Calculated properties

When CrPt<sub>4</sub>Zn (P4/mmm) is calculated with DFT (PBEsol) (remark: not the ground state; without LO-TO splitting), the highest optical phonon frequency at Γ is 280 cm-1. We ran r2SCAN meta-GGA on InNbP<sub>2</sub>O<sub>8</sub> (C2/m) and found that its calculated VBM–CBM gap is 2.02 eV.